Computed values

## Ge1 O6 Si2 (space group C222, no. 21)
SevenNet-l3i5 (machine-learned potential) results
remark: doubtful: the cell and its end members may not have kept one structure
energy of mixing from SiO2 and GeO2 in the P6222 structure: 4.534 meV/atom